crystal & symmetry & system & theory & result \\
\hline
monoclinic aluminum niobate & C2/m, No. 12 & Vac_{O}[0] & HSE06 hybrid DFT & change of the net moment by a vacancy 0.00 μB \\
TiGaSi & Cmcm, No. 63 & (021) face & r2SCAN meta-GGA & work function 4.23 eV \\
Nb5Ge & Cmmm & - & r2SCAN meta-GGA & energy of formation -0.19 eV per atom \\
zinc thioaluminate & I4̄, No. 82 & (100) face & r2SCAN meta-GGA & surface energy 0.69 J/m² \\